Calculated properties

| compound | space group | case | functional | remark | result |
|---|---|---|---|---|---|
| WMoC | Pnc2 | +2% uniaxial strain along [100] | MACE-MPA-0 (machine-learned potential) | - | energy relative to the unstrained cell 5.142 meV/atom; uniaxial stress, positive in tension 6.504 GPa |
| Al3AsP2 | P3m1, #156 | uniaxially strained by -1.5% along [1-100] | GFN1-xTB (tight binding) | - | energy relative to the unstrained cell 1.421 meV/atom; uniaxial stress, positive in tension -1.412 GPa |
| CdO2Zn | P3m1, #156 | uniaxially strained by +2% along [0001] | GGA-PBEsol | - | energy relative to the unstrained cell 2.055 meV/atom; uniaxial stress, positive in tension 2.571 GPa |
| W | Im-3m | +2% biaxial strain in the (001) plane | GGA-PBE | doubtful | energy relative to the unstrained cell 20.56 meV/atom |
| AlN4Sc2Y | Cm, #8 | -1.5% biaxial strain parallel to (100) | GGA-PBEsol | - | energy relative to the unstrained cell 7.259 meV/atom; mean in-plane stress, positive in tension -6.759 GPa |
| B1 scandium nitride | - | +3.6% biaxial strain parallel to (001) | PET-OMat-S+D3(BJ) (machine-learned potential) | - | energy relative to the unstrained cell 36.81 meV/atom; mean in-plane stress, positive in tension 13.39 GPa |
| Ga4Al3P7 | R3m | +2% biaxial strain in the (0001) plane | PET-OMat-S (machine-learned potential) | - | energy relative to the unstrained cell 9.089 meV/atom; mean in-plane stress, positive in tension 3.376 GPa |
| FeNiPt2 | Cmmm, #65 | +1% biaxial strain parallel to (001) | CHGNet 0.3.0 (machine-learned potential) | - | energy relative to the unstrained cell 0.687 meV/atom; mean in-plane stress, positive in tension 0.858 GPa |
| AuCuHf2Zr2 | C2/m, #12 | under biaxial strain of -4.5% in the (010) plane, other dimensions fixed | PET-OMat-S (machine-learned potential) | - | energy relative to the unstrained cell 72.85 meV/atom; mean in-plane stress, positive in tension -14.34 GPa |
| wurtzite aluminum nitride | P63mc, #186 | +2% biaxial strain parallel to (0001) | SevenNet-0 (machine-learned potential) | - | energy relative to the unstrained cell 10.50 meV/atom; mean in-plane stress, positive in tension 7.676 GPa |
| Cd2SeTe | R3m, #160 | +1.5% biaxial strain parallel to (0001) | GGA-PBE | - | energy relative to the unstrained cell 2.776 meV/atom; mean in-plane stress, positive in tension 1.015 GPa |
| Ca3I8Sn | P3m1, #156 | -1% biaxial strain parallel to (0001) | rev-vdW-DF2 | - | energy relative to the unstrained cell 0.866 meV/atom; mean in-plane stress, positive in tension -0.341 GPa |
| BiNaO6SnTi | R3, #146 | uniaxially strained by -2% along [11-20] | GGA-PBEsol | - | energy relative to the unstrained cell 2.848 meV/atom; uniaxial stress, positive in tension -3.502 GPa |
| MgO4Sn3 | Cm, #8 | uniaxially strained by -1.2% along [001] | PBE+D3(BJ) | - | energy relative to the unstrained cell 0.476 meV/atom; uniaxial stress, positive in tension -0.825 GPa |
| GeO4Sn | I41md, #109 | +1.5% biaxial strain parallel to (001) | PET-MAD-S 1.6 (machine-learned potential) | - | energy relative to the unstrained cell 4.780 meV/atom; mean in-plane stress, positive in tension 4.606 GPa |
| Fe4MnNi3Pd2 | P4mm, #99 | uniaxially strained by +1.5% along [100] | PET-OMat-S (machine-learned potential) | - | energy relative to the unstrained cell 2.122 meV/atom; uniaxial stress, positive in tension 2.382 GPa |
| stannite-type CdCu2SiTe4 | - | uniaxially strained by +1.6% along [110] | PET-OMAD-S (machine-learned potential) | - | energy relative to the unstrained cell 1.162 meV/atom; uniaxial stress, positive in tension 0.879 GPa |
| Hf2O8TiV | Cm, #8 | under biaxial strain of +3.6% in the (001) plane, other dimensions fixed | GGA-PBEsol | doubtful | energy relative to the unstrained cell 28.94 meV/atom |
| PtSbSr | P-6m2, #187 | +1.5% biaxial strain parallel to (0001) | r²SCAN | doubtful | energy relative to the unstrained cell 7.555 meV/atom |
| m-zirconia | - | under biaxial strain of +2.25% in the (001) plane, other dimensions fixed | rigid-ion Morse (force field) | - | energy relative to the unstrained cell 23.32 meV/atom; mean in-plane stress, positive in tension 13.36 GPa |
| Cd2SeTe4Zn3 | R3m, #160 | uniaxial [1-100] strain of -2.4%, laterally clamped | Stillinger-Weber (force field) | - | energy relative to the unstrained cell 4.400 meV/atom; uniaxial stress, positive in tension -1.980 GPa |
| Pt2CuAl | P4/mmm | +1% biaxial strain in the (100) plane | PET-MAD-S 1.6 (machine-learned potential) | - | energy relative to the unstrained cell 2.295 meV/atom; mean in-plane stress, positive in tension 2.600 GPa |
| MgO5TiZr | Amm2, #38 | [100], [010] shear strain component = +1.5% | CHGNet 0.3.0 (machine-learned potential) | - | energy relative to the unstrained cell 0.500 meV/atom; shear stress 0.829 GPa |
| CdMg5Te6 | C2, #5 | uniaxially strained by +2% along [010] | PET-MAD-S 1.6 (machine-learned potential) | - | energy relative to the unstrained cell 2.153 meV/atom; uniaxial stress, positive in tension 1.220 GPa |
| LuTaO4 (lutetium tantalate) | P2/c, #13 | uniaxially strained by -0.75% along [100] | MACE-MPA-0 (machine-learned potential) | - | energy relative to the unstrained cell 0.361 meV/atom; uniaxial stress, positive in tension -1.216 GPa |
| Cd5HgSe6 | Cm | -2.4% uniaxial strain along [100] | SevenNet-l3i5+D3(BJ) (machine-learned potential) | - | energy relative to the unstrained cell 1.832 meV/atom; uniaxial stress, positive in tension -0.828 GPa |
| CSi3 | P3m1, #156 | uniaxial [0001] strain of +2.4%, laterally clamped | GGA-PBE | doubtful | energy relative to the unstrained cell 8.132 meV/atom |
| Al2C3Ta5 | R-3m, #166 | -1% biaxial strain parallel to (0001) | MACE-MPA-0 (machine-learned potential) | - | energy relative to the unstrained cell 4.020 meV/atom; mean in-plane stress, positive in tension -4.802 GPa |
| TaSe2 (tantalum diselenide) | - | 2D slab, under an in-plane biaxial strain of +1.2% | PET-OMAD-S (machine-learned potential) | - | energy relative to the unstrained cell 3.337 meV/atom; mean in-plane stress, positive in tension 1.302 N/m |
| Na3VO4 (sodium orthovanadate) | I-42m, #121 | +0.8% biaxial strain parallel to (001) | GGA-PBEsol | - | energy relative to the unstrained cell 0.223 meV/atom; mean in-plane stress, positive in tension 0.401 GPa |
| sphalerite zinc selenide | - | -2.25% biaxial strain parallel to (110) | Stillinger-Weber (force field) | - | energy relative to the unstrained cell 7.905 meV/atom; mean in-plane stress, positive in tension -2.572 GPa |
| C (carbon) | - | 2D slab, under an in-plane biaxial strain of +3.2% | SCAN | - | energy relative to the unstrained cell 65.75 meV/atom; mean in-plane stress, positive in tension 11.91 N/m |